Calculated properties

When C$_{18}$H$_{16}$F$_4$N$_2$ in P-1 is calculated with r²SCAN+rVV10, the ⟨q$_{Bader}$⟩(C) is 0.25 e, the ⟨q$_{Bader}$⟩(H) is 0.05 e, the ⟨q$_{Bader}$⟩(N) is -1.22 e and the ⟨q$_{Bader}$⟩(F) is -0.69 e. When LiBa2CuAs2 in P-6m2 is calculated with r²SCAN+rVV10, the E$_{form}$ is -1.03 eV/atom. When Ag$_2$CaSiTe$_4$ in I-42m is calculated with HSE06, the theoretical smallest direct gap is 2.04 eV, the theoretical band gap with SOC is 1.85 eV and the theoretical E$_g$^dir (with SOC) is 1.85 eV. We ran r2SCAN on AuLa$_2$ in Pnma and found that its electronic density of states N(E$_F$) with SO coupling is 0.88 per eV per atom. We ran HSE06 on C$_{14}$H$_{13}$N$_3$O$_8$ in P-1 and found that its theoretical smallest direct gap is 2.45 eV and its theoretical band gap with SOC is 2.43 eV. When SnY$_2$LaC in P4/mmm is calculated with r2SCAN, the electronic density of states N(E$_F$) with SO coupling is 0.47 per eV per atom. We ran r²SCAN+U+rVV10 on MoBr2Cl in Pmmn and found that its E$_{form}$ is -0.99 eV/atom. When SnPt$_4$Y$_2$Ge$_3$ in P-4m2 is calculated with r2SCAN, the interband imaginary permittivity ε″ at 3 eV is 11 and the interband imaginary permittivity ε″ at 5 eV is 8.4. When Ag$_2$Te$_3$ in Fdd2 is calculated with HSE06, the theoretical E$_g$ is 0.00 eV. We ran r²SCAN+rVV10 shifted to the HSE06 gap on C12H11ClN4O4 in P-1 and found that its direct-transition absorption onset at α = 1 × 10⁴ cm⁻¹ is 3.01 eV, its theoretical blueshift of the absorption onset from the bandgap is 0.22 eV, its direct-transition absorption onset at α = 10 × 10⁴ cm⁻¹ is 3.99 eV, its direct optical absorption coefficient α at λ = 589 nm is 0.00 per μm and its ideal solar cell efficiency for a 0.5 μm thick absorber with direct absorption only is 4.0 %. We ran r2SCAN on Mg$_5$SrBa$_6$ in Immm and found that its mean atoms-in-molecules (AIM) basin volume for Ba is 38.3 Å3, its mean atoms-in-molecules (AIM) basin volume for Sr is 36.3 Å3 and its mean atoms-in-molecules (AIM) basin volume for Mg is 53.6 Å3. We ran r²SCAN+rVV10 on AgK$_4$Rb$_3$Br$_8$ in C2/m and found that its energy separation between the two highest valence bands is 0.26 eV. When MgSc$_2$ in I4/mmm is calculated with r2SCAN, the real part of the relative permittivity at 633 nm is -2.3 and the imaginary part of the dielectric function at 633 nm is 21. When YBa$_2$B$_{18}$ in P4/mmm is calculated with r2SCAN, the E$_{form}$ is -0.50 eV/atom. We ran r2SCAN on Ga$_3$Ca$_4$Si in Pmm2 and found that its spectral reflectance R(λ) at 450 nm is 39 %, its spectral reflectance R(λ) at 550 nm is 51 %, its spectral reflectance R(λ) at 633 nm is 47 % and its spectral reflectance R(λ) at 650 nm is 44 %. When BaVTeO6 in P-31c is calculated with r2SCAN, the slope of E$_g$ versus pressure is 0.0 meV/GPa, the theoretical band-gap deformation potential dE_g/d ln V is 0.00 eV, the theoretical rate of change of the minimum vertical gap with the natural logarithm of volume is -0.14 eV, the volume scaling exponent of the magnetic moment is 0.16 and the bulk modulus −V(∂P/∂V) is 88.2 GPa.